Simulation summary

## a single H adatom on Zr(0001)
transition-state theory on RPBE with PBEsol's prefactor results
remark: the same calculation in r2SCAN+rVV10 missed its lab check on barriers; the program warned about an electronic state; the slab's magnetism may be an artefact
adatom hop rate per path along the easy diffusion direction at 25 °C: 6.1e+08 s⁻¹
adatom hop rate per path along the easy diffusion direction at 100 °C: 4.7e+09 s⁻¹
adatom hop rate per path along the easy diffusion direction at 250 °C: 5.1e+10 s⁻¹
adatom hop rate per path along the easy diffusion direction at 400 °C: 1.9e+11 s⁻¹

## wurtzite GaN [P6$_3$mc, No. 186], pair made of a sulfur-for-nitrogen substitution and a vacancy on the gallium sublattice (S$_{N}$–V$_{Ga}$), charge-state-specific ground-state geometry
HSE results
remark: the spin is unsure; its two charges lie on unlike sites or axes; not checked against measurements
(+1/0) thermodynamic transition level above the valence band edge: 1.15 eV
rate of change with pressure of E$_T$ − E$_V$ for the (+1/0) level: -7 meV/GPa
d[E$_C$ − ε(+1/0)]/dP: 45 meV/GPa

## single C atom inserted into amorphous Ta$_{50}$Si$_{20}$N$_{30}$, in one cell, at the highest saddle of the easiest endless path, with nearby atoms Si 1.91, Ta 2.11, Ta 2.15, Ta 2.33, Ta 2.53 Å away
r²SCAN results
remark: a learned potential made the glass
Bader charge on C: -1.75 e
approximate partial molar volume of carbon (per atom): 4.0 Å³
largest displacement of any host atom (here N): 0.17 Å

## NH$_2$OH + SiH(SiH$_3$)$_2$(OSiH$_3$) → Si(ONH$_2$)(SiH$_3$)$_2$(OSiH$_3$) + H$_2$ (in water), in pure water, 1 M undissociated molecules, continuum solvation only
DLPNO-CCSD(T)/CBS//B3LYP-D4 plus ωB97M-V/SMD solvation results
remark: checked against only a few measurements
Gibbs free energy of reaction at 25 °C: -65.7 kJ mol⁻¹

## dangling Si bond with mixed Si2O back-bonding and added H, near the interface of Hf$_{0.5}$Zr$_{0.5}$O$_2$/SiO$_2$ on Si(001), 0.5 Å from the bottom SiO$_2$/Si(001) interface (interface 4), on the Si side
r²SCAN results
remark: one site in one model; a lower structure may be missing; the same calculation in HSE06 missed its lab check
reaction energy ΔE for passivation with a reservoir of H$_2$ molecules (Fermi level in the middle of the silicon band gap, negative when exothermic): -1.32 eV

## amorphous HfO$_2$ with 6.7 F atoms/nm², surface Hf atom (bonded to 2 O and 5 F; 1.9 Å below the adsorbate-free surface's top heavy atom) beside intact adsorbed HfCl4, coverage 0.84 × 10¹⁴ cm⁻²
r2SCAN+rVV10 results
remark: one small patch, and a learned potential made the glass; the surface is metastable, as it has a lower form; a bond of the surface opens
minimum bond distance r$_{min}$(Hf–O): 1.95 Å
maximum bond distance r$_{max}$(Hf–O): 2.53 Å
minimum bond distance r$_{min}$(Hf–F): 2.00 Å
maximum bond distance r$_{max}$(Hf–F): 2.13 Å

## rhombohedral LaAlO3 [R-3c], W on Al's site
HSE results
remark: a charge may not be stable
minimum stable charge state: -1 e

## amorphous InGaZnO4 (cooled at 3 K/ps), O atom (bonded to 1 In, 1 Ga and 2 Zn; 3.83 Å from the defect) at interstitial H (charge -1; as a hydroxyl; nearest metals Ga at 2.4 Å, Ga at 2.4 Å, Zn at 2.6 Å, Ga at 3.2 Å and Ga at 3.3 Å)
r²SCAN results
remark: not checked against measurements; a learned potential made the glass; it may ionize in a larger cell; metals trap two of the electrons, and in HSE06 such forms are almost never as stable as charge +1; without the cell's charged background, about 0.2 eV higher per unit of positive charge; with the core hole its sign may differ
O 1s BE shift (initial state only) vs. mean O BE of the defect-free film: 0.52 eV
initial-state oxygen 1s core-electron binding energy minus that of the same atom without the defect: 0.05 eV

## MgO [Fm$\bar{3}$m, No. 225], pair made of a titanium-for-magnesium substitution and a vacancy on the magnesium sublattice (Ti$_{Mg}$–V$_{Mg}$), charge -2, spin 1, about C2v symmetry, nucleus: O with 5 Mg at 2.07 to 2.13 Å and 1 Ti at 2.21 Å, 2.21 Å from the atom with the most spin, mean of 2 alike
PBEsol on HSE06 geometries results
isotropic part of the ¹⁷O hyperfine tensor: 0.47 MHz
electron–nuclear dipolar coupling constant T for ¹⁷O (A∥ = A$_{iso}$ + 2T): -1.64 MHz
¹⁷O NQCC: -0.41 MHz
∫(ρ↑ − ρ↓) dV over the atom's Voronoi cell: 0.031 electrons

## amorphous In-Ga-Zn-O (In:Ga:Zn = 5:1:3), O atom (bonded to 1 In, 1 Ga and 2 Zn; 3.50 Å from the defect) at interstitial H (charge -1; as H on metal; nearest metals In at 1.8 Å, In at 1.9 Å, Zn at 2.8 Å, Ga at 2.9 Å and Zn at 3.2 Å)
HSE06 on r2SCAN geometries results
remark: such values missed their lab check; a learned potential made the glass; usually not the lowest form at this charge
NQCC C_Q for ¹⁷O: 2.18 MHz

## cubic Y2O3 [Ia-3], Zr on Y's site next to a vacancy of Y, charge -1, spin 1/2, on the Y site with 6 O at a mean 2.28 Å and the Y site with 6 O at a mean 2.28 Å, about C1 symmetry, nucleus: O with 4 Y at 2.26 to 2.37 Å, 2.76 Å from the atom with the most spin
HSE results
remark: this charge is never the stable one
integrated p spin density inside the atomic PAW sphere: 0.038 electrons

## AlN(10$\bar{1}$0) with OH on every surface Al and H on every surface N, one per atom, reaction O-H* + WF6 → O-WF5* + HF (first ligand exchange), cell cross-section 0.93 nm² parallel to the surface
HSE06-D3(BJ)//r2SCAN+rVV10 results
remark: r2SCAN+rVV10 missed its lab check on barriers
apparent barrier referenced to separated reactants: -0.98 eV
E$_a$,rev (from adsorbed products): 0.37 eV

## Ga-Zn-O in the amorphous phase (Ga:Zn at. ratio 5:1), Ga atom (bonded to 5 O at 1.83 to 2.08 Å), no defects, quench #3
LAK on r2SCAN geometries results
remark: such values missed their lab check; a learned potential made the glass
nuclear quadrupole coupling constant C_Q of ⁷¹Ga: 23.9 MHz

## theta-Al$_2$O$_3$, pair made of a magnesium-for-aluminum substitution and a magnesium-for-aluminum substitution (Mg$_{Al}$–Mg$_{Al}$), charge-state-specific ground-state geometry
HSE results
remark: the supercell may bias an open shell's anisotropy; not checked against measurements
change in defect formation energy at -1.5% volumetric strain under hydrostatic deformation, charge state 0: 233 meV
change in defect formation energy at +1.5% volumetric strain under hydrostatic deformation, charge state 0: -236 meV
formation energy at -2% (001) biaxial strain relative to the unstrained crystal, q = 0: 495 meV
strain-induced shift in formation energy for charge state q = 0, uniaxial stress along [100], ε = -1%: 52 meV
strain-induced shift in formation energy for charge state q = 0, uniaxial stress along [100], ε = +1%: -53 meV

## wurtzite ZnO [P6$_3$mc, No. 186], pair made of a silver-for-zinc substitution and a vacancy on the zinc sublattice (Ag$_{Zn}$–V$_{Zn}$), charge-state-specific ground-state geometry
HSE results
remark: not checked against measurements
(-1/-2) thermodynamic transition level above the valence band edge: 1.21 eV
rate of change with pressure of E$_T$ − E$_V$ for the (-1/-2) level: 25 meV/GPa
d[E$_C$ − ε(-1/-2)]/dP: -8 meV/GPa

## amorphous In-Ga-Zn-O (In:Ga:Zn = 3:2:1), O atom (bonded to 1 In, 1 Ga and 2 Zn; 3.88 Å from the defect) at interstitial H (charge +1; as a hydroxyl; nearest metals In at 2.5 Å, Zn at 2.5 Å, Zn at 2.8 Å, In at 2.9 Å and In at 3.0 Å)
HSE06 on r2SCAN geometries results
remark: such values missed their lab check; a learned potential made the glass
NQCC C_Q for ¹⁷O: -3.68 MHz

## GeSe$_2$ in non-crystalline form, one H2O molecule, most favorable site in one cell, center to nearest glass atom 3.08 Å before insertion, shortest contact after insertion 2.54 Å for H–Se, no thermal motion
r2SCAN+rVV10 results
remark: a learned potential made the glass
net molecular charge (Bader): -0.06 e
greatest distance between bonded atoms of the molecule: 0.973 Å
maximum atomic displacement of the glass: 0.11 Å
strain energy E$_{strain}$ of the host glass: 0.03 eV

## hydrogen outdiffusion at the rhodium (100) surface, adsorbate density 10.4 H nm⁻² (6/cell), subsurface-to-surface path of the weakest-bound atom between its lowest-energy sites, initial depth up to 2.15 Å, remaining adsorbates on the surface
BEEF-vdW on rescaled rev-vdW-DF2 geometries results
remark: not checked against measurements; the saddle leads to a state with another adatom moved; not the effective barrier, as the route passes a lower minimum that would trap the atom
energy of the saddle point relative to the starting site, without zero-point energy: 0.16 eV

## single Co atom adsorbed at a close-packed step of Ag(100)
transition-state theory on PBEsol with r2SCAN+rVV10's prefactor results
remark: the same calculation in r2SCAN+rVV10 missed its lab check on barriers
step-down hop rate per path at 25 °C: 1.4e-05 s⁻¹
step-down hop rate per path at 100 °C: 0.044 s⁻¹
step-down hop rate per path at 250 °C: 440 s⁻¹
step-down hop rate per path at 400 °C: 72000 s⁻¹

## thermal ALD of NiAl on Al-terminated NiAl(100) from NiCp(NO), then AlH3(N(CH3)3), doses: 10 Pa for 2 s then 100 Pa for 10 s, with 5 s purges
a mean-field microkinetic model on optB88-vdW//rev-vdW-DF2 (worse than guessing on published processes) results
remark: this model missed its lab check; growth from the precursor alone may be false; the precursor already loosens a ligand as it lands; the model has no sink for the precursor's carbon, so any that stays limits growth; saturation is unsure, as dense layers rebuild the surface; the cycles deposit an excess of the co-reactant's metal, with solid Al2O3 favoured; the co-reactant alone keeps depositing its own metal
net GPC (Al, 200 °C): 7000 atoms/nm²
net GPC (Ni, 200 °C): 0.00 atoms/nm²
net GPC (Al, 300 °C): 2.2e+06 atoms/nm²
net GPC (Ni, 300 °C): 0.00 atoms/nm²
net GPC (Al, 400 °C): 1e+07 atoms/nm²
net GPC (Ni, 400 °C): 0.012 atoms/nm²

## IrF$_6$* + B* → IrF$_5$* + BF* over Ir(111) at an B precoverage of 21.3 per nm², 1.03 nm² of surface per periodic cell
optB88-vdW//rev-vdW-DF2 results
remark: the same calculation in rev-vdW-DF2 missed its lab check on clean surfaces' barriers; the surface itself rearranges; an adsorbed state may be short-lived; the search may have missed a lower arrangement of the layer; the barrier may be too low, as DFT didn't follow the whole path; only an estimate, as no saddle converged
activation energy E$_a$ (reference: reactants adsorbed separately): 0.96 eV

## amorphous Ga-Zn oxide (Ga:Zn = 2:1), 13 O atoms (those within 4 Å of the defect) at an O vacancy (charge +2; the missing O was bonded to 2 Ga and 1 Zn; nearest metals Zn at 1.7 Å, Ga at 2.2 Å, Ga at 2.6 Å, Ga at 3.1 Å and Zn at 3.1 Å)
r²SCAN results
remark: not checked against measurements; a learned potential made the glass; includes a lasting rearrangement of the glass; without the cell's charged background, about 0.2 eV higher per unit of positive charge
average initial-state O 1s core-level binding energy shift relative to the same atoms in the defect-free structure: 0.01 eV

## one Cu atom adsorbed on two Ni monolayers grown pseudomorphically on Ru(0001)
GGA-PBEsol results
remark: the added element's arrangement is assumed
hcp-site energy referenced to the fcc site: -0.317 eV

## bare β-Si3N4(0001), surface Si atom (bonded to H and 3 N; 0.2 Å below the adsorbate-free surface's top heavy atom) beside reacted SiH2(NHtBu)2 (split into C8H19N2Si (on N and Si), H (on Si) and 2 × H (on N)), coverage 0.67 per nm²
HSE06 ΔSCF on r2SCAN+rVV10 geometries results
remark: its lab check passed, but had no case like this; the surface is metastable, as it has a lower form; other products may be lower
E$_B$(Si 2p3/2) (adsorbate-free surface E$_{vac}$ = 0, calibrated to one experimental line): 106.82 eV
Si 2p3/2 CLS relative to the substrate component: 0.01 eV